β-Si3N4(0001) with 6.0 Cl and 6.0 NH per nm², Mo(CO)6 adsorbed, 1.50 nm² cell
functional: r2SCAN+rVV10
adsorption-induced dipole moment per cell, positive if its positive end points away from the surface: -0.02 e Å
zero-point energy correction to the adsorption energy: 0.01 eV
adsorption entropy ΔS_ads at 250 °C and 1 bar, harmonic approximation: -166 J/(mol K)

methylated amorphous SiO2 with 2.8 Si-CH3/nm² and 1.4 OH/nm² (model of SiOCH), (dimethylamino)dimethyl(octyl)silane adsorbed, 2.90 nm² cell
functional: r2SCAN+rVV10
remark: one patch of a glass that a learned potential made; the slab may have a lower form
adsorption-induced dipole moment per cell, positive if its positive end points away from the surface: 0.33 e Å
zero-point energy correction to the adsorption energy: 0.07 eV
adsorption entropy ΔS_ads at 250 °C and 1 bar, harmonic approximation: -248 J/(mol K)

bare TiN(100), N,N-dimethylaniline adsorbed, 1.16 nm² cell
functional: r2SCAN+rVV10
adsorption-induced dipole moment per cell, positive if its positive end points away from the surface: 0.33 e Å
adsorption-induced work function change: -0.53 eV
zero-point energy correction to the adsorption energy: 0.03 eV
adsorption entropy ΔS_ads at 250 °C and 1 bar, harmonic approximation: -200 J/(mol K)